Compound & Space group & Theory & E(VB) − E(VB−1) [eV] \\
\hline
RbIBr & I4/mmm & r2SCAN+rVV10 & 0.00 \\
Tl5IBr4 & I4/mmm & r2SCAN+rVV10 & 0.52 \\
ZnF2 & P42/nmc & r2SCAN & 0.26 \\
MgCuP & P63mc & r2SCAN & 0.00 \\
ThB2O5 & C2/c & r2SCAN & 0.00 \\
Na2UTiN4 & P2/m & r2SCAN & 0.63 \\
Cd2GeCl6 & P-31m & r2SCAN+rVV10 & 1.29 \\
K3LiCe2S6 & C2/m & r2SCAN+rVV10 & 0.00 \\
NaPH2 & C2/c & r2SCAN & 1.18 \\
Mg2SeS & P-4m2 & r2SCAN & 0.00 \\
C18H13N5 & P-1 & r2SCAN+rVV10 & 0.00 \\
BaBiS2F & P4/nmm & r2SCAN+rVV10 & 0.00 \\